DFT results

With DFT (PBE), we obtain for the (11-20) face of Ir-Ga-Pb compound Ir2GaPb (#187) (film 5.9 angstroms in thickness) a mean distance to the nearest neighbour of 2.584 Å, a distance between the film's outermost nuclei of 4.393 Å and a shortest distance between two atoms of 2.513 Å.
Calculations on the (10-10) face of w-aluminum nitride (film 13.5 angstroms in thickness) with PET-OMat-S (machine-learned potential) yield a surface energy of 2.2 J/m2.
With HSE06 hybrid DFT, we obtain for GeTiO3 (#148) a theoretical smallest direct gap of 2.347 eV.
With r2SCAN meta-GGA, we obtain for the (110) face of lanthanum platinum silicide (LaPt2Si2) (#129) (film 4.3 angstroms in thickness) a density of states within about 0.2 eV of the Fermi level of 0.639 states/eV per atom.
Calculations on the (110) face of L10 NiCu (film 13.8 angstroms in thickness) with PET-OMat-S (machine-learned potential) yield a surface energy of 2.0 J/m2.
With DFT (PBEsol), we obtain for the (11-20) face of GaAlB2N4 (#156) (film 4.3 angstroms in thickness) an electron affinity of 3.5 eV.
Calculations on the (11-20) surface of In2Ga2AlAs5 (R3m) (8.3 Å film) with r2SCAN meta-GGA (remark: doubtful: it includes the strain energy of another functional's geometry) yield a surface energy of 0.6 J/m2.
Calculations on the (010) face of Ge3SSeTe (#8) (film 7.9 angstroms in thickness) with HSE06@PBE yield an ionization potential of 5.1 eV.
Calculations on Al6PSb3As2 (#6) with r2SCAN meta-GGA yield a density of 3.827 g/cm³, a mean distance to the nearest neighbour of 2.506 Å, a lattice constant a of 7.223 Å, a lattice constant b of 4.167 Å, a lattice constant c of 10.21 Å and a β of the conventional cell of 90.12 °.
Calculations on the (11-20) surface of Pb3CdTe4 (R-3m) (6.7 Å film) with DFT (PBE) (remark: doubtful: it includes the strain energy of another functional's geometry) yield a surface energy of 0.3 J/m2.
With DFT (PBEsol), we obtain for a Be_Ta^{0} center in Be-Ta compound BeTa2 (#140) (simulation box of 24 atoms) a density of states within about 0.4 eV of the Fermi level of 0.695 states/eV per atom.
Calculations on a (010) film of Nb-W-Mo compound NbWMo (approximately 9 Å thick, indexed in the ordered unit cell, with Co on the outermost Mo sites) with revPBE yield a magnetic moment of 0.2 μB/atom.
With r2SCAN meta-GGA, we obtain for FeSi-type PtAl a density of states within about 0.2 eV of the Fermi level of 0.197 states/eV per atom.
With LAK, we obtain for an I_S center (next to 1 Pt and 2 Zr) in a sheet of ZrPtS2Se2 (dopant: I, 25%) (remark: doubtful) an ionization potential of 5.5 eV.
Calculations on an O_i^{0} center in ordered Sn0.5Si0.5O2 (#20) (24-site supercell, all Δμ = 0 relative to the elemental phases) with DFT (PBEsol) yield a formation energy of 1.5 eV.
With r²SCAN+rVV10, we obtain for a sheet of ZrPtSe2Te2 (Pm) (2 layers) (remark: doubtful: the gap is so narrow that the bands may be crossed or inverted) a theoretical smallest direct gap of 0.507 eV.